Task: estimate the DFT (PBEsol) result for AgInSe2 in R-3m, no. 166 ((11-20) biaxial strain, ε = -0.75%).
Answer: density of states within about 0.2 eV of the Fermi level 0.368 states/eV per atom, mean Fermi velocity 4.738 10⁵ m/s, energy relative to the unstrained cell 0.767 meV/atom and mean in-plane stress, positive in tension -0.811 GPa